Simulation summary

When BiInS (bismuth indium sulfide) (Pnma) is calculated with r²SCAN+rVV10, the electron effective mass mn* (density of states) is 0.23 m0, the conduction-band effective DOS at room temperature is 2.8e+18 per cm³, the spacing of the two lowest CBs is 0.71 eV, the effective mass of holes is 0.34 m0, the m*_DOS,h is 1.5 m0 and the effective density of states in the valence band at room temperature is 4.8e+19 per cm³.